DFT results

crystal; space group; functional; net moment [μB/atom]
Ra₂YGaTe₅; P1̄, no. 2; r²SCAN; 0.00
BeGeF₄; P2₁/m, no. 11; r2SCAN+rVV10; 0.00
RuPdSb₆; C2/m, no. 12; r²SCAN; 0.00
LiZnSbO₄; Imma, no. 74; r2SCAN+rVV10; 0.00
Hg₃AsSeI; P3, no. 143; r2SCAN+rVV10; 0.00
Ba₂La₂Cu₂Tc₂O₁₁; P4/mmm, no. 123; r2SCAN+rVV10; 0.00
CaCo₃O₄; Pnma, no. 62; r2SCAN+U; 0.00
La₂BeO₄; P2₁/m, no. 11; r²SCAN; 0.00
KPtSb; P6₃/mmc, no. 194; r²SCAN; 0.00
BaZnI4; I41/a; HSEsol; 0.00
Hf3Ta2CP3; P63/mcm; r²SCAN; 0.00
TiVSn; I4/mmm, no. 139; r²SCAN; 0.00
MnPdZn; I4mm, no. 107; r²SCAN; 1.38
ScNbOs₂; Fm3̄m, no. 225; r²SCAN; 0.00
HfMnIr₂; Pmmm, no. 47; r²SCAN; 0.00
Ag₂MnCl₄; P4̄2m, no. 111; r2SCAN+U+rVV10; 0.00